bare (110)-oriented molybdenum surface, surface Mo atom (bonded to 10 Mo, and to 2 C of the adsorbate; level with the adsorbate-free surface's top heavy atom) beside the adsorbed product of the step Mo(CO)6 → Mo(CO)5* + CO*, surface coverage 0.89 nm⁻² by r2SCAN+rVV10 (remark: the product may have lower forms) -> shortest Mo–Mo bond 2.65 Å, length of the longest molybdenum–molybdenum bond 3.35 Å, d_min(Mo_surf–C_ads) 2.09 Å, d_max(Mo–C_ads) 2.35 Å